First-principles data

Formula & Case & Functional & Remark & Formation energy of the 0 charge state from the as-built neutral site [eV] \\
\hline
a regular Si atom (as a self-trapping site) near the interface of SiO2 on Si(001) (model 4) & 1.9 Å into the amorphous SiO2 from interface 1, at a site bonded to 4 O, Fermi level at the VBM of Si & HSE06 & one site in one model; not checked against measurements & 0.00 \\